First-principles data

At the DFT-PBEsol level, Ag₂B₂TeS₂Se (C2) (+1.2% isotropic strain within the (001) plane) (remark: without LO-TO splitting) shows a highest-frequency Γ mode without LO–TO splitting of 654 cm⁻¹.
At the DFT (LDA) level, Cs₂SrMnI₂Br₄ (I4/mmm) (remark: doubtful) shows a conduction-band effective mass of 2.43 m_0.
At the SevenNet-l3i5 (machine-learned potential) level, silver antimonide (Ag₂Sb) (Fm3̄m) (remark: without LO-TO splitting) shows a highest-frequency Γ mode without LO–TO splitting of 97 cm⁻¹.
At the DFT-HSE06 level, Li6YLuP4 (C2/m) (on the lattice of Li6YLuAs4) shows a theoretical smallest direct gap of 0.981 eV.
At the DFT-r2SCAN level, the Zr-Zn-Sn compound Zr₂Zn₂Sn (Cmmm) shows an atomic volume of 18.8 Å^3/atom.
At the DFT-HSE06 level, AgInGa₄S₄Se₄ (P4̄2m) (shear strain of +0.75% between the [110] and [001] directions) (remark: without LO-TO splitting) shows a highest-frequency Γ mode without LO–TO splitting of 356 cm⁻¹.
At the r2SCAN+rVV10 level, the Sc-Ti-Au-Al compound ScTiAu₄Al₂ (P4/mmm) shows a theoretical Eg of 0.00 eV.
At the DFT-PBEsol level, rubidium sodium bismuth bromide (RbNa₂BiBr₆) (R3) shows a Debye characteristic temperature from elastic data of 113.1 K.